{"formula": "Hf4Sn2SiGeO16", "sg": "P-4m2", "xc": "r2SCAN", "computed minimum direct band gap [eV]": 3.960}